- bare Cu2O(111), surface Cu atom (bonded to H and O; 1.0 Å below the adsorbate-free surface's top heavy atom; one of 2 alike) beside reacted SiH4 (split into SiH3 (on Cu and O) and H (on Cu)), coverage 0.81 per nm²: PBEsol ΔSCF on r2SCAN+rVV10 geometries (remark: its lab check passed, but had no case like this; another termination may be more stable; the surface is metastable, as it has a lower form; includes a rearrangement of the slab; other products may be lower; less sure for a transition metal in a compound) copper 2p3/2 core-electron binding energy shift (ΔCEBE) from the same level in the substrate 0.40 eV